Simulation summary

- Nb3SBr4Cl3 [P3m1]: r2SCAN+rVV10 volumetric mass density 4.64 g cm⁻³, energy above the convex hull of competing phases -7 meV/atom, cohesive energy 4.43 eV/atom
- Ce₃Th₄O₁₄ [C2/m]: r2SCAN+rVV10 volumetric mass density 8.87 g cm⁻³, energy above the convex hull of competing phases 8 meV/atom, cohesive energy 7.77 eV/atom
- Er₅GeS₅ [C2/m]: r2SCAN volumetric mass density 7.02 g cm⁻³, energy above the convex hull of competing phases -12 meV/atom, density of states at the Fermi level 0.17 per eV per atom
- Li₄Mn₃Ti₅O₁₆ [Cm]: r2SCAN+U volumetric mass density 3.94 g cm⁻³, energy above the convex hull of competing phases 41 meV/atom
- Li₂Sn₂S₃ [C2/m]: r2SCAN+rVV10 volumetric mass density 3.49 g cm⁻³, energy above the convex hull of competing phases 65 meV/atom, cohesive energy 3.65 eV/atom
- VW3 [Fm-3m]: r2SCAN volumetric mass density 16.44 g cm⁻³, energy above the convex hull of competing phases -2 meV/atom, cohesive energy 7.24 eV/atom, density of states at the Fermi level 0.39 per eV per atom
- TlCa₂IrO₆ [C2/m]: r2SCAN volumetric mass density 7.55 g cm⁻³, energy above the convex hull of competing phases 70 meV/atom, cohesive energy 4.84 eV/atom
- monoclinic HfO₂: r2SCAN volumetric mass density 10.10 g cm⁻³, energy above the convex hull of competing phases -389 meV/atom, cohesive energy 7.82 eV/atom; vs experiment: density = 10050 kg/m³ (monoclinic), cohesive energy = 7.6959 eV per atom (monoclinic, 0 K)